First-principles data

Compound, Space group, Theory, Result
C15H10Cl2O, P-1, r2SCAN+rVV10 shifted to the HSE06 gap, static refractive index n(0) 1.92; electronic contribution to the dielectric constant 3.70; refractive index at a wavelength of 589 nm 2.05; Δn(λ → ∞) 0.658; birefringence value (Δn) at λ = 589 nm 0.872; threshold energy for direct absorption of 1 per micrometer 3.03 eV
tetragonal Ca₂Au₄InGe₃, P4̄m2, DFT-r2SCAN, average Bader volume per Ca atom 14.7 Å³; average Bader volume per Au atom 26.0 Å³; average Bader volume per In atom 20.4 Å³; average Bader volume per Ge atom 19.5 Å³